## methyl-terminated OSG (SiCOH) with Me/Si = 1.0 (Si22C22O33H66 cell), reaction Si-O + HCl → Si-Cl + H-O of one molecule with one Si-O bond, single typical site: bond length 1.61 Å, Si under attack with 3 O and 1 C neighbors, departing O with 2 Si neighbors and a bond angle of 149°
r²SCAN+rVV10 results
remark: not checked against measurements; the glass is a bond-switching model
pre-reaction complex (PRC) formation energy from the free gas molecule and the empty glass host: -0.49 eV

## GeS2 (amorphous), reaction Ge-S + HF → Ge-F + H-S of one molecule with one Ge-S bond, for cleavage of one 2.25 Å bond selected for a low transition-state energy, where the attacked Ge has 4 S neighbors and the departing S has 2 Ge neighbors, with an Ge–S–Ge angle of 104°
r²SCAN+rVV10 results
remark: not checked against measurements; a learned potential made the glass; other bonds change too; includes a lasting rearrangement of the glass
pre-reaction complex (PRC) formation energy from the free gas molecule and the empty glass host: -0.18 eV